First-principles data

At the rev-vdW-DF2 level, the Mo(110) surface with an ethylcyclopentadienyl adlayer (simulation cell of 1.12 nm² in the surface plane) shows a φ (coverage 3.6 nm⁻²) of 3.35 eV and a mean Bader partial charge summed over each adsorbate, at 3.6 adsorbates per square nanometer of -1.12 e.

According to harmonic transition-state theory on rev-vdW-DF2, the dissociation of adsorbed NH into adsorbed H and N on Si-terminated tetragonal WSi2(112) (remark: this method missed its lab check on barriers; the surface itself rearranges) has a log10 of the forward rate constant in s⁻¹ at 200 °C of 1.3, a log10 of the forward rate constant in s⁻¹ at 300 °C of 3.4, a log10 of the forward rate constant in s⁻¹ at 400 °C of 4.9 and a log10 of the reverse rate constant in s⁻¹ at 300 °C, per site at unit coverages of 1.3.

According to r2SCAN ΔSCF, antimony incorporated on the yttrium sublattice in cubic yttrium sesquioxide (No. 206) (charge 0, on the Y site with 6 O at 2.28 Å, atom: Sb with 6 O at 2.14 to 2.52 Å, part of the defect) (remark: such values missed their lab check, which had only other elements) has a Sb 3d binding energy minus that of antimony substituting for yttrium in charge state +2 of -1.51 eV, an initial-state contribution to the Sb 3d core-level shift relative to substitutional Sb on the Y site in charge state +2 of -1.49 eV and a final-state contribution to the Sb 3d core-level shift relative to Sb on the Y site in charge state +2 of -0.02 eV.

At the binary-encounter-Bethe (BEB) theory on Hartree-Fock orbitals with an ωB97M-V threshold level, gaseous CClI2 (name: chlorodiiodomethyl radical) (remark: not checked against measurements) shows an electron-impact TICS at 50 eV of 14.6 Å², an electron-impact TICS at 70 eV of 14.7 Å², an electron-impact TICS at 100 eV of 13.7 Å², an electron-impact TICS at 200 eV of 10.2 Å², an electron-impact TICS at 500 eV of 5.67 Å² and an electron-impact TICS at 1000 eV of 3.37 Å².

At the PBEsol ΔSCF on HSE06 geometries level, an Al atom (bonded to 4 N at 1.90 to 1.91 Å; 1.0 Å into the Al0.5Ga0.5N from the interface at the N face (000-1) of GaN) in a stack of pseudomorphic Al0.5Ga0.5N on GaN(0001) (remark: atoms' shifts narrowly missed their lab check; one small model of the interface; the alloy is an ordered stand-in; the frozen core made Al's shifts 12% off in test molecules) shows an Al 2p binding energy shift relative to the average inside the Al0.5Ga0.5N layer of -0.08 eV, an Al 2p core-level shift in the initial-state approximation, referenced to the mean line inside the Al0.5Ga0.5N of -0.08 eV and a final-state contribution to the Al 2p core-level shift relative to the mean line inside the Al0.5Ga0.5N of 0.00 eV.

At the PBEsol on HSE06 geometries level, a germanium–vacancy defect pair (Ge_Si–V_C) in 4H-carborundum (4H polytype, charge +1, spin 1/2, on the hexagonal site of Si and the quasi-cubic site of C, about Cs symmetry, nucleus: Si with 3 C at 1.84 to 1.89 Å, 3.27 Å from the atom with the most spin) shows an atomic spin population (Voronoi partitioning) of 0.114 electrons.

At the PBEsol ΔSCF on HSE06 geometries level, a Zn atom (bonded to 3 O at 1.86 to 1.93 Å; 3.3 Å from the defect's centre; 1.6 Å into the amorphous InGaZn4O7 from the interface) at an O vacancy with 2 N in place of 2 O beside it (charge 0; 1.3 Å into the amorphous Al2O3 from the interface) in a stack of amorphous Al2O3 film on amorphous InGaZn4O7 (remark: atoms' shifts narrowly missed their lab check; one small model of the interface; includes a wider rearrangement of the stack; atoms move off their sites) shows a Zn 2p binding energy shift with respect to the same atom without the defect of 0.30 eV, an initial-state contribution to the Zn 2p core-level shift relative to the same atom without the defect of 0.58 eV and a final-state term of ΔE_B(Zn 2p) relative to the same atom in the defect-free model of -0.28 eV.

At the rev-vdW-DF2//r2SCAN+rVV10 level, the reaction Ni(OH)* + Cl* + H2O(g) → Ni(OH)2* + HCl(g) at a top Ni atom (originally bonded to 5 Cl) on (10-14) NiCl2 surface (lateral cell area of 1.44 nm²) (remark: not checked against measurements) shows a reaction energy of ligand uptake of 0.50 eV.

At the r2SCAN+rVV10 on rescaled rev-vdW-DF2 geometries level, the Ta_Nb defect 4.6 Å below the Nb(110) surface (remark: the same calculation in rev-vdW-DF2 missed its lab check on pure metals) shows a formation energy of substitutional Ta on the Nb site (referenced to the elemental solids) of -0.02 eV.

At the RPBE on r2SCAN+rVV10 geometries level, a P4mm BaTiO3(001) ferroelectric capacitor with SrO-terminated SrRuO3(001) top and bottom electrodes in short circuit (17 cation layers, TiO2-terminated, cubic perovskite SrRuO3 strained to match the film, abrupt interfaces, single domain) (remark: the same calculation in HSE06 missed its lab check; a band edge may be pinned at the Fermi level) shows an electron SBH at the interface on the tail side of the polarization vector of 0.89 eV, an electron SBH at the interface on the head side of the polarization vector of 0.23 eV, a hole Schottky barrier height with polarization pointing away from the interface of 1.00 eV and an E_F − E_V at the interface that the polarisation points towards of 1.66 eV.

According to HSE06 on r2SCAN geometries, heavily thallium-doped germanium (Fd-3m, 3.12% of sites substituted, 1.4×10²¹ cm⁻³) (non-SOC calculation, ordered array of neutral impurities, host at its undoped r2SCAN lattice constants, conduction band edge defined at L) (remark: this method missed its lab check) has a rigid-band blue shift of the absorption edge of the undoped host at the same hole density of 0.883 eV, an optical mass m_opt of the pristine host in the rigid-band approximation (RBA) at equivalent hole doping of 0.318 m_0 and an unscreened intraband plasma energy ħω_p of the dopant-free host with the Fermi level rigidly shifted to the same hole density of 2.44 eV.

According to LAK + defect scattering theory, a silicon-site vacancy in orthorhombic LuSi (lutetium monosilicide) (No. 63) (remark: not checked against measurements) has a Δρ_0,avg/c in the dilute limit of 60.7 μΩ cm per at.%.